{"formula": "Ca4Mg2BiAsSb2", "sg": "Pm", "xc": "PET-MAD-S 1.6 (machine-learned potential)", "remark": "without LO-TO splitting", "maximum zone-center phonon frequency (no LO-TO splitting) [cm-1]": 299}
{"formula": "ordered YIn1.5Ga1.5As4", "sg": "P3m1", "xc": "DFT (r2SCAN)", "remark": "doubtful: the gap is so narrow that the bands may be inverted", "electron effective mass m* [m0]": 0.06}
{"formula": "ordered K0.5Rb1.5PtH2", "sg": "P-4m2", "case": "uniaxial strain ∥ [100]: -2.4%, transverse dimensions constant", "xc": "DFT (r2SCAN)", "lowest zone-center optical phonon frequency (negative if imaginary) [cm-1]": 35.87, "one-third of the trace of the high-frequency dielectric tensor": 3.253, "long-wavelength index of refraction (isotropic average)": 1.804}
{"formula": "Ti8CN", "sg": "Fm-3m", "xc": "OFR2", "mean atomic volume [Å^3/atom]": 15}
{"formula": "intermetallic ZrIrCuZn", "sg": "I-4m2", "xc": "PET-OMat-S (machine-learned potential)", "remark": "without LO-TO splitting", "maximum zone-center phonon frequency (no LO-TO splitting) [cm-1]": 222}
{"formula": "strontium cadmium oxide SrCdO2", "sg": "P3_121", "xc": "DFT (PBEsol)", "remark": "without LO-TO splitting", "maximum zone-center phonon frequency (no LO-TO splitting) [cm-1]": 525}
{"formula": "intermetallic ZrScRh10", "sg": "C2/m", "xc": "DFT-LDA", "density of states N(E) averaged over approximately EF ± 0.4 eV [states/eV per atom]": 1.103}
{"formula": "Cd2GeS4", "sg": "I-4", "xc": "DFT (r2SCAN)", "remark": "without LO-TO splitting", "maximum zone-center phonon frequency (no LO-TO splitting) [cm-1]": 383}